First-principles data

| crystal | symmetry | theory | result |
|---|---|---|---|
| AgPtCaSr | Amm2, no. 38 | DFT (r2SCAN) | R(450 nm) 45 %; R(550 nm) 47 %; R(633 nm) 54 %; R(650 nm) 53 % |
| RhCuCa2O6 | P2_1/c, no. 14 | DFT (r2SCAN) | plasma frequency ωp 1.54 eV; Fermi-surface rms average of vF 2.39 ×10⁵ m/s; product of resistivity and mean free path 54.4 ×10⁻¹⁶ Ω m²; lowest free-carrier plasma energy 1.34 eV; largest intraband plasma frequency 1.71 eV; best-axis ρλ 46.2 ×10⁻¹⁶ Ω m² |
| Zn2Ni3Ca2 | C2/m, no. 12 | DFT (r2SCAN) | density of states at the Fermi energy 0.51 per eV per atom |
| La3HfSb5 | P63/mcm | r²SCAN+rVV10 | real part of the relative permittivity at 633 nm 8.2; absorptive part ε2 of the complex permittivity for 633 nm light 20 |
| Sr3In4Ge2 | C2/m | DFT (r2SCAN) | avg. Im ε_inter for λ from 800 to 2500 nm 14 |
| InPd2Mg2 | Immm, no. 71 | DFT (r2SCAN) | hyperbolic spectral bandwidth Δ(ħω) 0.00 eV; avg. Im ε_inter for λ from 800 to 2500 nm 26 |
| CoCuS2 | R-3m, no. 166 | r²SCAN shifted to the HSE06 gap | calculated offset of the absorption onset above the band gap 1.20 eV; photon energy hν at the 10 per micron onset of direct absorption 2.59 eV; optical absorption coefficient for vertical transitions at a wavelength of 589 nm 0.00 per μm; ideal solar cell efficiency η (thickness L = 0.5 μm, direct absorption) 5.3 % |
| TaCa2TlO6 | R3, no. 146 | DFT (r2SCAN) | calculated smallest direct band-gap energy Eg,dir 3.14 eV; calculated band gap with SOC 2.97 eV |